First-principles data

Crystal & Space group & Case & experiment & Method & Remark & Calculated bandgap energy [eV] \\
\hline
NbFeO$_4$ & C2/m & - & NbFeO4 (phase not stated): optical gap = 2.05 eV (indirect, photoelectrolysis quantum efficiency) & r²SCAN+rVV10 & - & 1.8 \\
Mn2TiVO6 & P1 & - & - & r²SCAN+U & - & 1.0 \\
Sm2ZrS5 & Pnma & - & - & GW (G0W0 from r²SCAN) & 4f levels left out & 2.2 \\
Mn2TlSbTe & I4mm & - & - & HSE06 & - & 1.3 \\
pyrite-type SnO$_2$ & Pa$\bar{3}$ & - & SnO2 (tetragonal): band gap = 3.6 eV (bulk value) & HSE06 & - & 2.7 \\
Te$_4$Se$_5$ & P3m1 & - & - & HSE06 & - & 0.3 \\
GaLiH$_4$ & C222$_1$ & - & - & r²SCAN & - & 5.8 \\
KSbP$_2$Se$_6$ & P2$_1$ & - & - & HSE06 & - & 2.6 \\
AlSCl & Iba2 & - & - & r²SCAN+rVV10 & - & 5.0 \\
SnCdCu$_2$Te$_4$ & Pmn2$_1$ & - & - & HSE06 & - & 0.8 \\
AlTiSi$_2$ & I4/mmm & - & - & GGA-PBE & - & 0.0 \\
VIrO$_4$ & Pnc2 & - & - & HSE06 & - & 0.4 \\
Li$_2$SiTeO$_6$ & R3 & - & - & evGW0 & - & 7.2 \\
Ag$_2$PS$_3$ & P$\bar{1}$ & start: r²SCAN & - & GW (G0W0 from r²SCAN) & - & 3.0 \\
dittmarite-type KNiPO$_4$·H$_2$O & - & - & - & r²SCAN & - & 3.1 \\
scheelite-type BiLiF$_4$ & - & - & - & HSE06 & - & 6.3 \\
Bi$_2$Si$_2$O$_7$ & P$\bar{1}$ & - & - & G0W0 with spin-orbit coupling & - & 5.2 \\
NaBiTe2 & R-3m & - & - & HSE06 & - & 1.6 \\
Sn$_4$SrCs$_2$Se$_{10}$ & P1 & - & - & HSE06 & - & 2.1 \\
AuCs$_2$O$_2$I & P2$_1$/m & - & - & r²SCAN & - & 2.1 \\
Ga$_2$TlKRb & I4/mmm & - & - & HSE06 & - & 0.6 \\
ordered ZnTe$_{0.25}$S$_{0.75}$ & I$\bar{4}$2m & - & - & HSE06 & - & 2.7 \\
geikielite (MgTiO3) & R-3 & - & band gap = 3.7 eV (geikielite) & DD-r²SCANH & - & 6.2 \\
SnNa$_4$S$_4$ & P$\bar{4}$2$_1$c & - & SnNa4S4 (tetragonal, second modification): band gap = 3.25 eV & HSE06 & - & 3.2 \\